Calculated properties

an O vacancy near the interface of amorphous Al2O3 on amorphous SiO2, 2.6 Å into the amorphous Al2O3 from interface 1 by r2SCAN meta-GGA (remark: one site in one model; the same calculation in HSE06 missed its lab check) => Fermi level above the amorphous Al2O3 VBM at which charge states +1 and 0 have equal formation energy 3.11 eV